At the PBE+D2 level, MgAl$_2$SiO$_6$ (P-6m2) shows a computed band gap of 1.41 eV.
At the PBE+D3(BJ) level, VSn$_3$S$_8$ (P2/m) (+1.5% uniaxial strain along [100], other dimensions held) shows a density of states within about 0.4 eV of the Fermi level of 0.332 states/eV per atom, a spin polarisation near the Fermi level of 48.09 %, a largest spin moment on one atom of 0.777 μB, an energy relative to the unstrained cell of 1.845 meV/atom and a uniaxial stress, positive in tension of 1.937 GPa.
According to GGA-PBE, Pb$_3$HfTi$_2$O$_9$ (P4mm) has an energy of formation of -2.36 eV/atom.
According to GGA-PBEsol, CaFe$_2$O$_4$ (calcium ferrite) (Cmcm) (+1% uniaxial strain along [001]) has a lattice constant a of 3.048 Å, a lattice constant b of 9.562 Å, a lattice constant c of 9.830 Å, a density of 5.002 g/cm³, a mean distance to the nearest neighbour of 1.993 Å and a shortest distance from O to its first shell of neighbours of 1.896 Å. When unstrained CaFe2O4 (Pnma) is measured, the density is 4.81 g/cm³.